Computed values

HfZr₂VSe₈ (space group Amm2) by DFT (PBEsol) → magnetization M 0.08 μ_B/atom
NbW3Se6Te2 (space group Pm) by optB88-vdW (remark: doubtful) → DOS within ~0.4 eV of EF 0.277 states/eV per atom
YAl4N5 (space group R-3m), +2% biaxial strain in the (10-10) plane by PET-MAD-S 1.6+D3(BJ) (machine-learned potential) → mean atomic volume 9.6 Å³/atom
Tl₃VSe₄ (space group I4̄3m) by DFT (PBEsol) → static relative permittivity 23.2